Simulation summary

amorphous gallium-zinc oxide (1:2 Ga:Zn), nearest metal to an H on metal at interstitial H (charge -1); r²SCAN (remark: such values missed their lab check; a learned potential made the glass; some sites include a lasting rearrangement of the glass; most sites probably have a lower form); arithmetic mean of the unsigned ⁶⁷Zn quadrupole couplings C_Q (eQV_zz/h) at 6 such zinc sites 21.4 MHz; unsigned ⁶⁷Zn QCC (C_Q), min. over 6 Zn sites 16.8 MHz; 6-site maximum of the magnitude of C_Q = eQV_zz/h for Zn-67 where the atom in question is Zn 25.6 MHz; variability (1 SD) in the magnitude of the ⁶⁷Zn QCC (C_Q) across 6 Zn-occupied sites 3.9 MHz
low-density non-crystalline InGaZnO₄ (mass density 5.53 g/cm³), nearest metal to an H on metal at an O vacancy holding one H (charge -1; with two electrons trapped on metals); LAK on r²SCAN geometries (remark: such values missed their lab check; a learned potential made the glass; some sites may ionize in a larger cell; most sites include a lasting rearrangement of the glass; most sites are probably less stable than at charge +1); arithmetic mean of the unsigned ⁶⁷Zn quadrupole couplings C_Q (eQV_zz/h) at 5 such zinc sites 22.7 MHz; unsigned ⁶⁷Zn QCC (C_Q), min. over 5 Zn sites 14.0 MHz; 5-site maximum of the magnitude of C_Q = eQV_zz/h for Zn-67 where the atom in question is Zn 37.9 MHz; variability (1 SD) in the magnitude of the ⁶⁷Zn QCC (C_Q) across 5 Zn-occupied sites 9.6 MHz
amorphous In-Ga-Zn oxide (In:Ga:Zn = 1:3:2), nearest metal to an H on metal at an O vacancy holding one H (charge -1; with two electrons trapped on metals); HSE06 on r²SCAN geometries (remark: such values missed their lab check; a learned potential made the glass; some sites may ionize in a larger cell; some sites aren't minima in HSE06; some sites include a lasting rearrangement of the glass; most sites are probably less stable than at charge +1); arithmetic mean of the unsigned ⁶⁷Zn quadrupole couplings C_Q (eQV_zz/h) at 6 such zinc sites 26.6 MHz; unsigned ⁶⁷Zn QCC (C_Q), min. over 6 Zn sites 11.5 MHz; 6-site maximum of the magnitude of C_Q = eQV_zz/h for Zn-67 where the atom in question is Zn 40.5 MHz; variability (1 SD) in the magnitude of the ⁶⁷Zn QCC (C_Q) across 6 Zn-occupied sites 10.0 MHz